Simulation summary

r2SCAN meta-GGA predicts that Ru diffusion in bulk Mo (remark: this method missed its lab check) has a ΔE_sub of Ru relative to the most stable Ru state there of 0.00 eV and an energy of substitutional Ru paired with an Mo-site vacancy, relative to the lowest-energy Ru state there of 2.68 eV.